Calculated properties

HSE06 ΔSCF on r²SCAN geometries run on amorphous InGaZnO4 of low density (4.75 g/cm³), In atom (with a share of the trapped electrons; neighbours O at 2.16, 2.19 and 2.23 Å; nearest metal Zn at 2.62 Å; 1.71 Å from the defect) at an O vacancy holding one H (charge -1; as H on metal; the missing O was bonded to 1 In, 1 Ga and 1 Zn; nearest metals In at 1.7 Å, Zn at 1.8 Å, Ga at 2.3 Å, In at 3.7 Å and In at 4.2 Å) (remark: not checked against measurements; a learned potential made the glass; metals trap two of the electrons, and in HSE06 such forms are almost never as stable as charge +1; without the cell's charged background, about 0.2 eV higher per unit of positive charge) finished: EB(In 3d) − ⟨EB(In 3d, defect-free film)⟩ = -0.48 eV